Simulation summary

compound; symmetry; functional; bulk resistivity × MFP, basal plane [10⁻¹⁶ Ω m²]; ρλ along the c-axis [10⁻¹⁶ Ω m²]
NbPdS2; P-6m2; DFT-r2SCAN; 16.67; 23.19